Computed values

With r²SCAN, we obtain for VMn2Ge (Fm-3m, #225) a T_C of 1930 K, a mean-field ordering temperature of 2530 K, a θ_CW of -2570 K and a spin-wave bandwidth of 1040 meV.